Relaxed structures from a DFT study of these cases:
- an O vacancy with 2 N in place of 2 O beside it near the interface of amorphous HfO2 on amorphous SiO2
- an O vacancy near the interface of amorphous HfO2 on amorphous SiO2

They can include metastable forms and reference structures, such as a clean host or a free molecule. Learned potentials proposed many of the starting structures, and made any amorphous part.

A periodic cell (Hf40N2O147Si35, charge +2), relaxed in r2SCAN:
224
Lattice="11 0 0 0 11 0 0 0 24.3671" pbc="T T T"
Hf 7.99 7.339 0.073
Si 7.964 2.286 0.187
O 6.998 3.613 0.168
Hf 3.207 10.681 0.247
O 0.685 8.583 0.465
O 1.124 3.253 0.565
O 6.997 1.154 0.93
Hf 4.284 7.544 0.873
O 9.293 2.728 1.048
Hf 10.548 4.633 1.101
O 6.196 8.03 1.242
O 1.489 0.181 1.339
O 8.68 5.714 1.268
Hf 10.725 10.186 1.26
O 8.969 8.613 1.452
Hf 7.25 10.008 1.522
O 3.903 0.786 1.867
O 3.357 9.199 1.903
O 9.05 0.1 2.015
Hf 2.179 2.067 2.028
O 0.507 5.908 2.34
O 4.14 3.251 2.384
O 3.338 6.637 2.429
Hf 5.63 1.844 2.565
O 7.345 2.893 2.903
Hf 7.74 4.888 2.9
O 5.782 10.716 2.918
O 0.207 1.651 3.007
O 0.169 9.028 2.992
Hf 9.234 1.869 3.088
O 9.717 4.132 3.183
Hf 1.637 7.597 3.264
O 1.701 3.607 3.382
O 5.805 5.43 3.377
O 7.588 9.213 3.403
Hf 3.819 4.916 3.511
Hf 9.32 8.244 3.544
Hf 3.675 10.397 3.526
O 2.585 1.037 3.955
O 8.163 6.584 3.988
Hf 0.27 4.986 4.331
O 8.236 0.599 4.441
O 2.756 8.725 4.523
O 5.49 1.603 4.567
O 2.135 5.95 4.58
O 10.881 7.066 4.597
Hf 1.081 2.037 4.912
Hf 6.663 10.199 4.887
O 9.894 2.422 5.233
O 7.348 4.379 5.189
O 3.849 3.84 5.264
O 4.639 10.212 5.29
Hf 6.527 6.286 5.354
O 0.215 0.222 5.519
O 6.164 8.259 5.46
O 9.214 8.914 5.501
O 4.467 6.322 5.553
O 1.203 3.845 5.861
O 9.995 5.191 5.988
Hf 9.215 0.449 6.192
Hf 4.479 2.122 6.15
Hf 4.207 8.346 6.223
Hf 8.716 3.701 6.36
Hf 2.76 5.214 6.495
Hf 9.932 7.269 6.464
O 2.349 1.466 6.572
O 7.359 10.671 6.77
O 7.953 6.607 6.893
Hf 1.128 10.487 7.126
O 8.335 1.924 7.242
O 0.378 8.534 7.158
O 5.847 2.856 7.418
O 2.757 9.37 7.381
O 4.702 0.598 7.627
O 0.962 5.926 7.557
O 3.299 6.844 7.691
O 3.398 3.84 7.876
O 5.039 8.742 8.05
O 10.331 10.963 7.958
O 5.732 5.732 8.201
Hf 6.683 1.008 8.263
O 8.901 4.256 8.41
Hf 2.274 2.191 8.497
Hf 1.639 7.707 8.553
O 0.605 3.095 8.796
O 1.935 0.241 8.903
Hf 7.649 6.122 8.888
O 9.72 6.787 8.934
Hf 10.844 4.869 8.963
Hf 4 10.268 9.048
Hf 5.091 3.966 9.234
Hf 4.725 7.195 9.487
O 8.533 1.051 9.627
O 6.097 10.53 9.563
O 3.821 2.018 9.69
O 6.824 7.638 9.798
O 3.081 8.432 9.786
O 0.422 9.041 9.804
O 6.297 2.335 9.9
Hf 10.182 10.869 9.971
O 6.986 4.655 10.136
O 1.004 6.205 10.139
Hf 8.198 3.036 10.174
N 4.072 5.536 10.526
O 9.075 9.297 10.682
O 10.024 4 10.779
Hf 10.388 7.619 10.767
Hf 7.021 9.409 10.922
N 3.778 4.246 11.123
O 10.796 1.195 11.32
O 5.052 8.618 11.273
O 4 10.961 11.275
O 8.81 6.627 11.586
Hf 4.155 2.131 11.656
Hf 2.274 5.625 11.874
O 7.378 10.968 12.089
O 8.334 2.442 12.211
Si 4.204 9.651 12.222
Hf 10.392 2.79 12.35
O 0.649 7.171 12.392
O 2.471 1.972 12.601
O 5.769 1.981 12.797
Si 7.239 1.336 12.904
O 0.913 4.375 12.933
O 7.207 8.218 12.88
O 2.837 9.148 12.909
Si 8.334 7.022 13.063
O 3.299 6.338 13.365
O 5.249 9.907 13.47
O 9.579 7.714 13.841
Si 1.762 1.534 13.984
O 7.73 5.828 13.954
Si 0.154 7.32 13.957
O 1.336 10.989 13.976
O 0.366 2.372 14.115
Si 6.25 8.816 14.127
O 9.615 4.084 14.291
Si 2.057 9.584 14.274
O 7.735 1.088 14.431
Si 0.278 4.343 14.568
Si 4.313 6.311 14.616
O 5.432 7.511 14.592
O 4.976 4.819 14.699
O 0.928 8.522 14.658
O 0.39 5.971 14.768
O 2.793 1.892 15.14
Si 8.354 4.837 15.084
O 7.318 9.534 15.104
O 3.074 9.713 15.497
Si 7.921 10.986 15.605
O 7.178 3.893 15.673
Si 5.576 4.005 15.987
O 3.528 6.518 16.02
O 9.47 0.012 16.102
O 0.662 3.929 16.088
O 4.989 2.519 16.252
O 8.99 5.661 16.308
Si 3.495 1.991 16.589
O 7.12 0.342 16.956
O 0.523 1.411 16.999
Si 3.517 10.014 17.014
O 5.098 9.789 17.069
O 3.366 0.584 17.35
Si 1.012 2.948 17.328
O 5.102 4.837 17.309
Si 10.154 0.646 17.445
Si 4.256 6.222 17.442
O 2.622 3.019 17.486
O 5.374 7.335 17.735
Si 8.995 5.753 17.928
Si 6.317 10.354 17.939
O 2.737 9.059 18.041
O 9.26 1.779 18.206
O 10.314 6.541 18.409
O 7.728 6.534 18.469
O 7.143 9.055 18.46
O 8.842 4.294 18.576
O 3.149 6.431 18.601
O 10.384 10.489 18.554
O 0.284 3.376 18.711
Si 6.578 7.568 18.768
Si 9.728 3.065 19.084
Si 2.69 7.899 19.174
O 5.93 0.184 19.266
O 1.2 7.779 19.709
Si 10.697 7.241 19.815
Si 9.835 10.15 20.048
O 9.787 8.54 20.179
O 6.059 7.306 20.282
O 8.368 10.759 20.327
O 3.667 8.356 20.397
Si 6.901 0.393 20.541
O 9.506 2.833 20.678
O 7.032 1.977 20.798
O 10.493 6.138 21.002
O 10.835 10.836 21.136
Si 4.763 7.499 21.234
Si 8.186 2.754 21.614
O 4.012 6.136 21.686
O 6.197 10.707 21.818
O 7.661 4.223 22.038
O 0.999 7.471 22.517
O 5.338 8.313 22.535
Si 0.34 0.274 22.595
O 0.891 1.817 22.596
Si 10.635 6.53 22.573
O 2.518 4.041 22.759
O 5.113 4.076 22.816
Si 3.815 5.047 22.887
O 1.653 10.239 22.946
O 8.413 1.949 23.028
Si 6.061 9.686 23.03
O 9.363 7.373 23.069
Si 6.601 4.536 23.23
Si 1.865 2.757 23.507
Si 1.53 8.617 23.48
O 10.79 5.311 23.64
O 6.681 6.072 23.643
O 7.458 9.366 23.811
O 10.345 10.942 23.8
O 3.103 8.577 23.872
O 2.956 1.742 24.173
O 5.163 10.32 24.234
O 3.816 5.874 24.272

A periodic cell (Hf40N2O147Si35, charge +3, net moment 1 μB), relaxed in r2SCAN:
224
Lattice="11 0 0 0 11 0 0 0 24.3671" pbc="T T T"
O 7.018 3.603 0.14
Hf 8.053 7.321 0.091
Si 8.045 2.322 0.165
Hf 3.23 10.698 0.23
O 0.754 8.586 0.443
O 1.195 3.262 0.57
O 7.088 1.163 0.898
Hf 4.362 7.575 0.86
O 9.367 2.781 1.038
Hf 10.641 4.672 1.129
Hf 10.793 10.189 1.22
O 8.76 5.716 1.302
O 6.282 8.023 1.27
O 1.555 0.21 1.369
O 9.061 8.641 1.436
Hf 7.33 10.016 1.478
O 3.946 0.822 1.855
O 3.342 9.184 1.923
O 9.161 0.15 1.992
Hf 2.254 2.127 2.028
O 4.252 3.284 2.37
O 0.604 5.981 2.367
O 3.474 6.635 2.438
Hf 5.734 1.874 2.474
O 5.821 10.701 2.832
O 7.451 2.917 2.884
O 0.354 1.726 3.043
Hf 7.857 4.897 2.96
O 0.28 9.056 2.972
Hf 9.361 1.908 3.069
O 9.844 4.168 3.219
Hf 1.766 7.631 3.208
O 1.845 3.691 3.385
O 5.925 5.43 3.437
O 7.712 9.29 3.377
Hf 3.917 4.915 3.542
Hf 9.437 8.302 3.529
Hf 3.742 10.453 3.484
O 8.281 6.651 4.004
O 2.793 1.163 4.069
O 8.364 0.664 4.407
Hf 0.369 5.081 4.381
O 5.679 1.576 4.47
O 2.882 8.763 4.519
O 2.264 6.023 4.605
O 10.98 7.133 4.63
Hf 6.723 10.31 4.775
Hf 1.203 2.143 4.952
O 10.036 2.451 5.269
O 3.951 3.807 5.317
O 7.532 4.447 5.257
Hf 6.657 6.368 5.328
O 6.158 8.343 5.313
O 4.676 10.372 5.293
O 0.386 0.269 5.509
O 9.338 9.002 5.488
O 4.603 6.332 5.607
O 1.331 3.962 5.857
Hf 4.495 1.94 5.986
Hf 9.355 0.433 6.145
O 10.094 5.262 6.069
Hf 4.24 8.416 6.116
Hf 8.865 3.681 6.446
Hf 2.913 5.259 6.525
Hf 10.019 7.377 6.471
O 7.452 10.646 6.626
O 2.413 1.6 6.684
O 7.97 6.712 6.968
O 5.953 2.817 7.227
O 0.475 8.607 7.17
Hf 1.285 10.69 7.167
O 8.516 1.843 7.31
O 2.843 9.48 7.381
O 4.783 0.658 7.622
O 1.157 5.982 7.629
O 3.447 6.973 7.686
O 10.481 0.014 7.94
O 5.207 8.899 7.928
O 3.58 3.991 8.023
Hf 6.821 0.752 8.214
O 9.001 4.365 8.446
O 0.594 3.149 8.463
O 5.759 5.756 8.463
Hf 1.713 7.786 8.565
Hf 2.391 2.482 8.707
Hf 5.557 3.699 8.936
O 2.131 0.479 8.998
Hf 10.965 4.925 8.96
Hf 7.811 6.177 8.962
O 9.829 6.845 8.989
Hf 3.963 10.414 9.053
Hf 4.981 7.532 9.256
O 8.251 10.648 9.327
O 6.989 2.276 9.563
O 7.011 7.817 9.698
O 3.217 8.517 9.736
O 5.865 10.679 9.711
O 4.264 2.285 9.828
O 0.485 9.068 9.822
Hf 10.131 10.69 9.889
O 7.084 4.684 10.236
O 1.144 6.37 10.205
Hf 8.424 3.237 10.557
O 10.177 1.515 10.711
N 2.037 3.633 10.803
O 10.273 4.201 10.817
Hf 10.431 7.631 10.873
Hf 7.199 9.616 10.867
O 9.296 9.264 11.134
O 5.138 8.576 11.197
O 3.784 10.857 11.243
N 3.155 3.904 11.555
O 8.828 6.616 11.639
Hf 3.98 1.885 11.766
Hf 0.33 2.698 11.867
Hf 1.86 5.533 12.035
O 7.388 0.132 12.089
Si 4.168 9.523 12.124
O 8.057 2.66 12.365
O 2.062 1.581 12.47
O 0.488 7.083 12.586
O 5.584 1.943 12.801
O 7.217 8.314 12.809
O 2.835 9 12.885
Si 7.144 1.45 12.979
Si 8.287 7.09 13.086
O 0.733 4.324 13.243
O 3.181 6.318 13.248
O 5.197 9.946 13.331
O 10.978 1.933 13.695
Si 1.397 1.225 13.962
O 7.604 5.937 13.976
O 9.477 7.79 13.962
Si 6.173 8.84 14.009
O 1.202 10.658 14.069
Si 0.005 7.317 14.158
Si 2.12 9.365 14.312
O 5.32 7.526 14.351
O 7.484 1.111 14.521
O 9.35 4.123 14.543
Si 4.215 6.335 14.491
O 4.834 4.833 14.576
Si 10.923 4.422 14.718
O 1.041 8.308 14.824
O 2.502 1.783 14.971
O 0.128 5.989 15.023
O 7.124 9.525 15.105
Si 8.11 4.958 15.183
O 3.208 9.574 15.463
Si 7.692 10.973 15.645
O 6.958 3.959 15.7
O 4.78 2.475 15.934
Si 5.352 3.984 15.874
O 3.538 6.622 15.94
O 0.484 3.654 15.981
O 9.234 10.932 16.156
Si 3.337 1.914 16.369
O 8.623 5.862 16.422
O 6.831 0.284 16.972
O 0.391 1.23 16.965
Si 3.44 9.935 17.024
O 3.369 0.527 17.154
O 4.774 4.695 17.214
Si 0.889 2.765 17.267
O 2.493 2.887 17.341
Si 4.29 6.24 17.34
O 4.931 9.542 17.424
Si 10.005 0.519 17.462
O 5.683 7.035 17.509
Si 8.905 5.736 18.012
O 2.471 9.139 18.029
Si 6.23 10.245 18.044
O 9.158 1.665 18.253
O 8.8 4.194 18.438
O 10.304 6.434 18.415
O 7.181 8.981 18.416
O 3.301 6.626 18.545
O 10.274 10.37 18.564
O 0.223 3.247 18.651
Si 6.609 7.494 18.748
O 7.821 6.486 18.904
Si 9.664 2.993 19.04
Si 2.627 7.979 19.159
O 5.931 0.067 19.393
O 1.184 7.636 19.696
Si 10.675 7.146 19.822
Si 9.817 10.066 20.093
O 5.844 7.383 20.159
O 9.806 8.46 20.236
O 3.523 8.48 20.434
O 8.358 10.659 20.453
Si 6.92 0.366 20.626
O 9.51 2.864 20.649
O 7.075 1.959 20.793
O 10.507 6.064 21.035
O 10.864 10.806 21.114
Si 4.646 7.587 21.202
Si 8.21 2.771 21.6
O 3.933 6.211 21.681
O 7.668 4.234 22.02
O 6.196 10.81 21.957
O 1.04 7.479 22.49
O 5.343 8.347 22.484
Si 0.38 0.279 22.559
O 0.931 1.825 22.579
Si 10.688 6.523 22.578
O 2.539 4.069 22.761
O 5.124 4.147 22.783
Si 3.816 5.103 22.872
O 1.7 10.255 22.932
O 8.497 1.984 23.013
O 9.419 7.362 23.088
Si 6.078 9.676 23.06
Si 6.619 4.554 23.216
Si 1.585 8.621 23.448
Si 1.909 2.765 23.487
O 10.874 5.335 23.677
O 6.727 6.082 23.664
O 7.497 9.334 23.797
O 10.398 10.953 23.778
O 3.154 8.602 23.858
O 3.007 1.745 24.14
O 3.847 5.921 24.265
O 5.207 10.24 24.33

A periodic cell (Hf40N2O147Si35, charge +1, net moment 1 μB), relaxed in r2SCAN:
224
Lattice="11 0 0 0 11 0 0 0 24.3671" pbc="T T T"
O 6.992 3.603 0.105
Hf 8.039 7.311 0.125
Si 8.003 2.318 0.172
Hf 3.238 10.728 0.21
O 0.712 8.636 0.425
O 1.179 3.253 0.546
Hf 4.34 7.604 0.841
O 7.046 1.179 0.913
O 9.327 2.761 1.035
Hf 10.603 4.636 1.134
O 6.262 8.003 1.241
Hf 10.779 10.239 1.245
O 1.555 0.227 1.291
O 8.719 5.729 1.366
O 9.042 8.646 1.43
Hf 7.306 10.03 1.497
O 3.96 0.836 1.827
O 3.35 9.215 1.891
O 9.092 0.128 1.989
Hf 2.232 2.108 2.031
O 0.599 5.939 2.308
O 4.229 3.322 2.392
O 3.479 6.666 2.416
Hf 5.703 1.903 2.534
O 7.417 2.95 2.922
O 0.261 9.069 2.939
O 5.838 10.722 2.869
O 0.275 1.633 2.981
Hf 9.303 1.895 3.091
Hf 7.875 4.946 3.098
O 9.839 4.126 3.202
Hf 1.742 7.641 3.204
O 1.726 3.612 3.36
O 7.644 9.2 3.363
Hf 9.405 8.281 3.506
Hf 3.753 10.442 3.482
Hf 3.975 4.985 3.566
O 5.952 5.439 3.566
O 2.68 1.082 3.955
O 8.35 6.629 4.144
Hf 0.377 5.04 4.33
O 8.308 0.625 4.41
O 5.521 1.595 4.497
O 2.243 5.995 4.548
O 0.025 7.138 4.538
O 2.839 8.758 4.495
Hf 6.726 10.184 4.835
Hf 1.164 2.092 4.922
O 10.021 2.405 5.241
O 4.707 10.234 5.247
O 3.919 3.84 5.269
O 7.608 4.412 5.355
O 6.205 8.23 5.436
O 9.391 9.066 5.415
O 0.362 0.227 5.478
Hf 6.612 6.245 5.637
O 4.506 6.331 5.553
O 1.315 3.929 5.809
O 10.131 5.263 6.011
Hf 9.346 0.383 6.135
Hf 4.476 2.045 6.086
Hf 4.241 8.367 6.151
Hf 10.107 7.375 6.367
Hf 8.974 3.658 6.524
Hf 2.851 5.25 6.5
O 2.404 1.549 6.599
O 7.441 10.641 6.669
O 8.183 6.941 6.933
Hf 1.309 10.665 7.125
O 0.5 8.567 7.176
O 8.543 1.827 7.318
O 5.947 2.801 7.255
O 2.835 9.425 7.372
O 4.813 0.589 7.55
O 1.128 5.932 7.652
O 3.443 6.891 7.72
O 6.138 5.646 7.757
O 3.534 3.894 7.881
O 10.491 10.942 7.901
O 5.162 8.82 7.95
Hf 6.819 0.85 8.226
O 0.479 3.11 8.283
O 8.976 4.396 8.51
Hf 1.716 7.729 8.589
Hf 2.297 2.476 8.727
Hf 7.862 6.267 8.804
O 2.129 0.448 8.924
Hf 5.452 3.859 8.895
Hf 3.992 10.399 9.014
Hf 0.043 4.838 9.086
O 9.881 6.75 9.094
Hf 4.914 7.468 9.375
O 8.26 10.74 9.364
O 6.963 2.445 9.573
O 4.24 2.243 9.694
O 6.973 7.785 9.694
O 5.881 10.709 9.677
O 3.21 8.499 9.759
O 0.507 8.983 9.847
Hf 10.176 10.595 9.856
O 6.853 4.94 10.169
O 1.176 6.323 10.25
N 1.904 3.523 10.62
Hf 8.199 3.557 10.615
O 10.521 1.238 10.813
O 10.178 4.069 10.843
Hf 7.206 9.628 10.811
Hf 10.45 7.566 10.918
O 9.265 9.18 11.079
O 5.134 8.611 11.217
O 3.78 10.885 11.201
N 3.142 3.943 11.427
Hf 3.912 2.004 11.67
O 8.861 6.519 11.729
Hf 0.323 2.661 11.875
Hf 2.008 5.497 12.031
O 7.348 0.104 12.1
Si 4.159 9.588 12.116
O 7.999 2.669 12.336
O 2.091 1.584 12.526
O 0.534 7.082 12.606
O 5.529 1.967 12.729
O 7.231 8.293 12.818
Si 7.074 1.455 12.928
O 2.83 9.054 12.893
Si 8.306 7.081 13.131
O 0.786 4.35 13.24
O 3.258 6.324 13.288
O 5.188 9.96 13.347
O 0.029 2.007 13.799
Si 1.433 1.263 14.006
O 7.618 5.941 14.045
O 9.504 7.794 13.987
Si 6.189 8.861 13.991
Si 0.039 7.306 14.157
O 1.205 10.697 14.151
Si 2.118 9.393 14.321
O 5.361 7.552 14.413
O 7.412 1.151 14.493
Si 4.271 6.352 14.534
O 9.386 4.12 14.575
O 4.898 4.853 14.641
Si 10.977 4.409 14.699
O 1.058 8.315 14.836
O 2.535 1.799 15.037
O 0.141 5.984 15.036
O 7.142 9.558 15.085
Si 8.155 4.953 15.225
O 3.212 9.58 15.479
Si 7.668 0.022 15.61
O 7.006 3.96 15.775
Si 5.398 3.991 15.933
O 4.815 2.488 16.005
O 0.534 3.701 16.015
O 3.577 6.627 15.982
O 9.212 0.008 16.129
Si 3.366 1.921 16.421
O 8.662 5.866 16.463
O 6.813 0.3 16.955
O 0.39 1.256 16.981
Si 3.452 9.935 17.032
O 3.411 0.526 17.198
Si 0.908 2.786 17.284
O 4.805 4.698 17.273
Si 9.989 0.559 17.445
O 2.512 2.876 17.408
Si 4.327 6.246 17.376
O 4.941 9.517 17.427
O 5.728 7.027 17.54
Si 8.944 5.758 18.047
O 2.48 9.147 18.046
Si 6.233 10.252 18.026
O 9.148 1.702 18.248
O 10.351 6.447 18.434
O 7.203 9.004 18.408
O 8.813 4.227 18.506
O 10.242 10.397 18.54
O 3.337 6.644 18.578
O 0.23 3.256 18.673
Si 6.646 7.519 18.768
O 7.876 6.536 18.939
Si 9.673 3.004 19.064
Si 2.652 7.995 19.179
O 5.923 0.069 19.377
O 1.218 7.639 19.734
Si 10.703 7.163 19.845
Si 9.813 10.092 20.078
O 5.875 7.418 20.176
O 9.838 8.486 20.228
O 3.554 8.512 20.441
O 8.342 10.651 20.443
Si 6.905 0.356 20.619
O 9.509 2.834 20.667
O 7.063 1.948 20.783
O 10.498 6.082 21.047
O 10.842 10.85 21.095
Si 4.662 7.6 21.211
Si 8.195 2.754 21.606
O 3.931 6.221 21.651
O 6.178 10.787 21.941
O 7.655 4.223 21.991
O 1.021 7.474 22.514
O 5.342 8.339 22.507
Si 0.362 0.3 22.555
O 0.921 1.844 22.556
Si 10.659 6.529 22.602
O 2.525 4.087 22.742
O 5.113 4.164 22.747
Si 3.805 5.118 22.853
O 1.675 10.267 22.888
O 8.457 1.966 23.016
O 9.393 7.378 23.095
Si 6.087 9.671 23.071
Si 6.611 4.558 23.193
Si 1.554 8.652 23.443
Si 1.903 2.775 23.474
O 6.739 6.085 23.624
O 10.814 5.318 23.674
O 3.127 8.63 23.836
O 7.501 9.342 23.801
O 10.383 10.98 23.773
O 3.023 1.758 24.083
O 3.839 5.944 24.235
O 5.214 10.236 24.331

A periodic cell (Hf40N2O147Si35, charge +3, net moment 1 μB), relaxed in r2SCAN:
224
Lattice="11 0 0 0 11 0 0 0 24.3671" pbc="T T T"
Hf 7.994 7.343 0.054
Si 7.956 2.287 0.193
O 6.996 3.621 0.197
Hf 3.207 10.683 0.234
O 0.681 8.582 0.464
O 1.123 3.251 0.554
Hf 4.29 7.553 0.846
O 6.991 1.154 0.942
O 9.287 2.729 1.053
Hf 10.557 4.632 1.086
O 6.2 8.036 1.243
O 1.493 0.176 1.332
O 8.693 5.714 1.251
Hf 10.725 10.19 1.254
O 8.967 8.611 1.445
Hf 7.237 10 1.512
O 3.908 0.782 1.86
O 3.344 9.193 1.908
O 9.044 0.091 2.02
Hf 2.178 2.061 2.006
O 4.138 3.247 2.349
O 0.508 5.914 2.337
O 3.34 6.64 2.406
Hf 5.627 1.845 2.567
O 7.342 2.89 2.917
Hf 7.744 4.882 2.859
O 5.775 10.716 2.932
O 0.201 1.644 2.994
O 0.169 9.025 2.99
Hf 9.228 1.859 3.078
O 9.711 4.136 3.184
Hf 1.639 7.595 3.232
O 1.696 3.604 3.364
O 5.804 5.424 3.364
O 7.582 9.207 3.397
Hf 3.81 4.908 3.458
Hf 9.317 8.242 3.523
Hf 3.679 10.4 3.516
O 2.574 1.027 3.932
O 8.159 6.573 3.968
Hf 0.265 4.985 4.321
O 8.226 0.592 4.45
O 2.77 8.707 4.525
O 5.469 1.613 4.579
O 2.136 5.947 4.563
O 10.869 7.062 4.593
Hf 1.076 2.024 4.889
Hf 6.658 10.193 4.878
O 9.898 2.398 5.225
O 3.865 3.845 5.21
O 7.328 4.371 5.213
Hf 6.524 6.276 5.31
O 4.63 10.218 5.31
O 6.147 8.254 5.443
O 0.221 0.194 5.509
O 9.205 8.925 5.494
O 4.461 6.324 5.556
O 1.21 3.835 5.846
O 9.987 5.18 5.992
Hf 9.225 0.419 6.178
Hf 4.474 2.166 6.16
Hf 4.192 8.335 6.167
Hf 8.716 3.675 6.345
Hf 9.925 7.276 6.443
O 2.349 1.434 6.545
Hf 2.764 5.197 6.459
O 7.346 10.653 6.775
O 7.937 6.617 6.886
Hf 1.155 10.491 7.115
O 8.353 1.895 7.244
O 0.371 8.541 7.151
O 5.898 2.853 7.441
O 2.764 9.329 7.39
O 0.957 5.926 7.545
O 4.653 0.669 7.738
O 3.461 3.758 7.747
O 3.303 6.781 7.739
O 10.387 0.002 7.972
O 5.042 8.691 8.047
O 5.716 5.721 8.219
Hf 6.71 0.969 8.268
O 8.896 4.246 8.401
Hf 2.292 2.184 8.475
Hf 1.63 7.694 8.537
O 0.654 3.12 8.794
O 2.024 0.236 8.912
Hf 10.838 4.873 8.938
Hf 7.659 6.107 8.86
O 9.709 6.784 8.934
Hf 4.004 10.217 9.041
Hf 5.151 3.897 9.186
Hf 4.748 7.205 9.428
O 6.121 10.471 9.541
O 8.532 1.036 9.625
O 3.722 2.332 9.803
O 6.803 7.596 9.811
O 3.077 8.383 9.791
O 0.426 9.044 9.805
O 6.278 2.276 9.93
Hf 10.193 10.862 9.974
O 6.971 4.622 10.108
O 0.979 6.208 10.143
Hf 8.202 3.012 10.17
N 3.908 5.37 10.498
O 9.07 9.287 10.664
O 10.015 3.98 10.758
Hf 10.384 7.616 10.761
Hf 7.032 9.391 10.938
O 4.042 10.982 11.237
O 10.809 1.195 11.316
O 5.03 8.608 11.252
N 3.939 4.338 11.377
O 8.818 6.63 11.598
Hf 4.208 2.089 11.723
Hf 2.213 5.693 11.936
O 7.382 10.968 12.079
O 8.349 2.435 12.201
Si 4.205 9.661 12.208
Hf 10.399 2.796 12.342
O 0.645 7.187 12.406
O 2.518 1.947 12.646
Si 7.28 1.325 12.92
O 5.811 1.978 12.858
O 0.909 4.383 12.905
O 7.207 8.215 12.881
O 2.818 9.221 12.892
Si 8.338 7.021 13.076
O 3.308 6.422 13.359
O 5.259 9.906 13.445
O 9.578 7.711 13.863
O 1.301 0.012 14.014
Si 1.77 1.544 14.023
O 7.727 5.824 13.952
Si 0.151 7.323 13.983
O 0.39 2.417 14.119
Si 6.258 8.827 14.134
O 9.613 4.081 14.282
Si 2.049 9.612 14.285
O 7.81 1.078 14.427
Si 0.275 4.32 14.582
Si 4.31 6.341 14.628
O 5.442 7.528 14.609
O 4.952 4.839 14.692
O 0.941 8.524 14.663
O 0.409 5.956 14.754
Si 8.349 4.831 15.084
O 7.334 9.545 15.095
O 2.788 1.906 15.18
O 3.079 9.741 15.494
Si 7.956 10.983 15.617
O 7.161 3.899 15.659
Si 5.562 4.024 15.985
O 3.515 6.545 16.022
O 9.499 0 16.12
O 0.655 3.935 16.109
O 4.983 2.539 16.266
O 8.998 5.646 16.304
Si 3.497 2.006 16.629
O 7.137 0.351 16.95
O 0.532 1.419 17.021
O 5.11 9.81 17.043
Si 3.527 10.027 17.018
O 5.095 4.865 17.3
O 3.374 0.593 17.375
Si 1.01 2.959 17.357
Si 4.239 6.242 17.449
Si 10.166 0.647 17.467
O 2.62 3.035 17.519
O 5.344 7.363 17.754
Si 8.982 5.752 17.926
Si 6.325 10.363 17.929
O 2.753 9.063 18.038
O 9.263 1.781 18.215
O 7.7 6.53 18.432
O 10.296 6.551 18.404
O 7.149 9.061 18.444
O 8.83 4.298 18.584
O 3.125 6.435 18.602
O 10.385 10.487 18.571
O 0.274 3.388 18.732
Si 6.572 7.581 18.763
Si 9.717 3.07 19.096
Si 2.682 7.908 19.176
O 5.928 0.188 19.256
O 1.185 7.805 19.696
Si 10.689 7.248 19.808
Si 9.82 10.146 20.058
O 9.767 8.536 20.187
O 6.07 7.329 20.285
O 8.354 10.759 20.335
O 3.659 8.349 20.406
Si 6.887 0.394 20.541
O 9.488 2.836 20.689
O 7.013 1.977 20.808
O 10.503 6.135 20.991
O 10.82 10.831 21.145
Si 4.766 7.497 21.231
Si 8.168 2.755 21.621
O 4.031 6.122 21.675
O 6.173 10.701 21.813
O 7.649 4.223 22.058
O 1.002 7.473 22.513
O 5.331 8.302 22.547
Si 0.331 0.279 22.595
O 0.885 1.819 22.588
Si 10.644 6.526 22.56
O 2.515 4.042 22.748
O 5.106 4.065 22.843
Si 3.813 5.044 22.88
O 1.643 10.245 22.948
O 8.394 1.947 23.036
Si 6.057 9.681 23.026
O 9.367 7.363 23.058
Si 6.591 4.535 23.25
Si 1.863 2.758 23.492
Si 1.523 8.622 23.475
O 10.801 5.31 23.633
O 6.666 6.072 23.665
O 7.461 9.365 23.8
O 10.34 10.955 23.807
O 3.098 8.591 23.867
O 2.951 1.741 24.165
O 3.802 5.883 24.26
O 5.171 10.304 24.25
